crystal & space group & functional & volume [Å³/atom] \\
\hline
Ga2In2AsSbP2 & Pm, No. 6 & HSE06 & 25.7 \\
ZnAgAu2Y2Mg2 & P-4m2, No. 115 & PET-MAD-S 1.6 (machine-learned potential) & 20.6 \\